Computed values

RPBE predicts that Co [Fm-3m] has a net magnetic moment μ of 1.68 μ_B/atom. Experimentally, it has a saturation moment per atom of 1.7 μB (fcc, bulk phase value).
r2SCAN+rVV10 predicts that a sheet of VOBr [Pmmn] (1 layer) has a net magnetic moment μ of 0.67 μ_B/atom.
DFT-PBE gives the (110) surface of B2 CoFe [Pm-3m] (5.9 Å film) a net magnetic moment μ of 2.21 μ_B/atom.
DFT-PBEsol gives the Ni1 Si1 V1 (110) surface [F-43m, cubic] (3.8 Å slab) a net magnetic moment μ of 0.33 μ_B/atom.
DFT-PBE gives Co1 Fe14 N4 Ni1 [I4/mmm, tetragonal] a net magnetic moment μ of 1.83 μ_B/atom.
DFT (LDA) predicts that a (110) film of Co1 Si1 (thickness ≈ 10 Å) has a net magnetic moment μ of 0.12 μ_B/atom.
DFT-PBEsol predicts that the (110) surface of MnZn [Pm-3m] (4.2 Å film) has a net magnetic moment μ of 1.66 μ_B/atom.
DFT-PBE predicts that the Mn3 Sn1 (0001) surface [P63/mmc, hexagonal] (4.3 Å slab) has a net magnetic moment μ of 2.48 μ_B/atom.
DFT-PBE gives the Al2 Co1 Ni1 (100) surface [I4/mmm, tetragonal] (10.1 Å slab) a net magnetic moment μ of 0.00 μ_B/atom.
vdW-DF-C09 predicts that a sheet of Bi2 Mn1 Te4 [R-3m, rhombohedral] (1-layer slab) has a net magnetic moment μ of 0.71 μ_B/atom.
DFT-PBE gives the (110) surface of NiFe [P4/mmm] (6.9 Å film) a net magnetic moment μ of 1.68 μ_B/atom.
DFT-r2SCAN predicts that L10 NiMn has a net magnetic moment μ of 2.36 μ_B/atom.